Computed values

According to r2SCAN, La$_{4}$Co$_{2}$Sn$_{5}$ (C2/m) has a calculated density of 7.19 g/cm3, an E$_{hull}$ (compound itself excluded from the hull) of 76 meV atom⁻¹, a cohesive energy per atom of 4.41 eV/atom and a DOS(E$_{F}$) of 0.48 per eV per atom.